{"compound": "NiAl2GeO6", "space_group": "R3", "method": "r2SCAN+U", "relative increase in magnetic moments upon 1% volume expansion [%]": 0.00}